Formula	Symmetry	System	Functional	Remark	Result
Re3B	Cmcm, orthorhombic	-	DFT (r2SCAN)	not checked against measurements; the lattice has imaginary phonons at 295 K in one or more functionals	share of the Fermi surface area (open sheets) 99 %; share of the Fermi surface area (closed electron pockets) 1 %
the gas-phase ligand exchange SiHCl3 + AlH3 → SiH2Cl2 + AlH2Cl	-	-	ωB97X-D3(BJ)	-	activation entropy at 298 K and 1 bar (from separated reactants, singlet path) -146.5 J/(mol K); zero-point contribution to the activation enthalpy (from separated reactants, singlet path) 9.5 kJ/mol
bromine-passivated (2×1) reconstruction of the silicon (001) surface, outside the reaction site	-	reaction B2H6(g) → BH3* + BH3(g) (dissociative adsorption) at the two atoms of one dimer (bare Si and bare Si), 2.36 nm² cell	r²SCAN+rVV10	this method missed its lab check on barriers; the saddle covers only part of the step	activation barrier (from the adsorbed state) 0.18 eV; transition-state energy (relative to the separated reactants) -0.27 eV; overall barrier (largest rise from any state to a later one, desorption included) 0.52 eV
first intermediate in the aqueous cleavage of the Si-N bond of Si(NH2)3-NHSiF3 (a cluster model of silicon nitride) by water	-	3 further explicit waters, in pure water, associative path; at this point: adduct	B3LYP-D4/C-PCM	-	Si-N distance (bond to the leaving group) 1.749 Å; Si-O distance (new bond) 2.006 Å; angle between the new bond and the bond to the leaving group 88 degrees
gas-phase oxidative addition RhCp + NH3 → RhH(NH2)Cp	-	-	transition-state theory with Eckart tunneling on ωB97M-V//ωB97X-D3(BJ)	this method missed its lab check on rates; needs a change of spin, so may be far slower; may be far slower at low pressure	log10 of the rate constant in cm³ molecule⁻¹ s⁻¹ (100 °C, triplet path, high-pressure limit) -16.5; log10 of the rate constant in cm³ molecule⁻¹ s⁻¹ (200 °C, triplet path, high-pressure limit) -15.7; log10 of the rate constant in cm³ molecule⁻¹ s⁻¹ (300 °C, triplet path, high-pressure limit) -15.1; log10 of the rate constant in cm³ molecule⁻¹ s⁻¹ (400 °C, triplet path, high-pressure limit) -14.6
one extra H2O molecule (intact or dissociated into two OH groups) in low-density a-InGaZnO4 (5.24 g/cm³)	-	at a site beside a void where it rests at charge 0 as two hydroxyls, with O bonded to In at 2.06 Å, In at 2.09 Å, and O bonded to Zn at 2.02 Å, In at 2.33 Å, In at 2.38 Å, Fermi level at the conduction band minimum, against water vapour	DD-PBE0	a learned potential made the glass; not checked against measurements, and a related check on crystals missed; without dispersion; one site in one model	formation energy (charge 0) -0.74 eV
aqueous [Zn(C4H4O6)(H2O)5] complex	-	octahedral, singlet, ligand bound by 1 carboxyl O, protonated at alcohol O ×2; ligand, in any protonation state: L-tartrate	ωB97M-V/SMD//B3LYP-D4 with 12 explicit outer waters	-	total intrinsic atomic orbital charge on the outer waters 0.07 e
dissociative attachment process e + GeHBr → Br⁻ + GeH in the gas phase	-	-	B2GP-PLYP-D3(BJ)//ωB97X-D3(BJ)	not checked against measurements	thermochemical threshold energy at 0 K 0.22 eV